crystal  space group  case  theory  remark  result
monoclinic Al2BGa2P5  Cm, monoclinic  neutral gallium-site vacancy (site 1 of 2), 30-atom host supercell  PBE+D3(BJ)  doubtful  total spin magnetic moment of the cell 0.082 μ_B; max. atomic spin moment m_s 0.015 μ_B
InS  Pnnm  As substituting for S, 12.5% As  HSE  doubtful  total spin magnetic moment of the cell 0.500 μ_B; max. atomic spin moment m_s 0.170 μ_B
hexagonal Mo3Te3Tl  P6_3/m, hexagonal  neutral antisite tellurium on the thallium sublattice, 28-atom host supercell  LAK  doubtful: the moment doesn't fit the electron count, so bands are partly filled on this k-mesh  total spin magnetic moment of the cell 2 μ_B; max. atomic spin moment m_s 0.698 μ_B
zinc-blende yttrium nitride  -  neutral yttrium-site vacancy, 32-atom host supercell  GGA-PBE  -  total spin magnetic moment of the cell 3 μ_B; max. atomic spin moment m_s 0.347 μ_B
hexagonal ordered In0.5Ga0.5Te  P-6m2, hexagonal  neutral antisite gallium on the tellurium sublattice (next to 3 In), 32-atom host supercell  PBE+D3(BJ)  doubtful  total spin magnetic moment of the cell 0.315 μ_B; max. atomic spin moment m_s 0.021 μ_B
Ge3Si3N8  C2  Sb substituting for Ge (site 1 of 2), 1 in 6  DFT-LDA  doubtful  total spin magnetic moment of the cell 0.108 μ_B; max. atomic spin moment m_s 0.026 μ_B
GeSi2N4  Pm  neutral Ge vacancy (site 2 of 2), 28-atom cell  GGA-PBE  -  total spin magnetic moment of the cell 4 μ_B; max. atomic spin moment m_s 0.715 μ_B
cubic Cu2ErY  Fm-3m, cubic  lithium substituting for copper, 1 out of 16  GGA-PBEsol  doubtful  total spin magnetic moment of the cell 20.14 μ_B
monoclinic AsGa4PSb2  Pm, monoclinic  neutral phosphorus interstitial, 32-atom host supercell  r²SCAN  -  total spin magnetic moment of the cell 1 μ_B; max. atomic spin moment m_s 0.192 μ_B
rhombohedral MnNi6O8  R-3m, rhombohedral  neutral nickel-site vacancy (site 2 of 2), 30-atom host supercell  GGA-PBE  doubtful  total spin magnetic moment of the cell 6 μ_B
tetragonal HfO2 (hafnium oxide)  P4_2/nmc, tetragonal  niobium substituting for hafnium, 1 out of 8  GGA-PBE  -  total spin magnetic moment of the cell 0.999 μ_B; max. atomic spin moment m_s 0.747 μ_B
trigonal AlGa4InP6  P3m1, trigonal  neutral gallium-site vacancy (site 1 of 4), 36-atom host supercell  GGA-PBE  doubtful: the moment doesn't fit the electron count, so bands are partly filled on this k-mesh  total spin magnetic moment of the cell 0.851 μ_B; max. atomic spin moment m_s 0.092 μ_B
trigonal SSeSn  P3m1, trigonal  antimony substituting for selenium, doped at 1 in 9, biaxially strained by -1.2% in the (0001) plane  PBE+D3(BJ)  doubtful  total spin magnetic moment of the cell 0.242 μ_B; max. atomic spin moment m_s 0.039 μ_B
wurtzite magnesium telluride  -  arsenic substituting for tellurium, 1 out of 18  revTPSS  -  total spin magnetic moment of the cell 1 μ_B; max. atomic spin moment m_s 0.221 μ_B
LiInTi2O6  R3  neutral In vacancy, 40-atom cell  GGA-PBEsol  -  total spin magnetic moment of the cell 3 μ_B; max. atomic spin moment m_s 0.373 μ_B
cubic Li3Sb (lithium antimonide)  Fm-3m, cubic  neutral lithium-site vacancy (next to 8 Li), 32-atom host supercell  PBE0  doubtful  total spin magnetic moment of the cell 0.247 μ_B; max. atomic spin moment m_s 0.017 μ_B